C₂MgN₂S₂ (P2₁/c) was studied in r2SCAN+D3(BJ), where its mean Mg-site bond distance (CN = 2) equals 2.053 Å.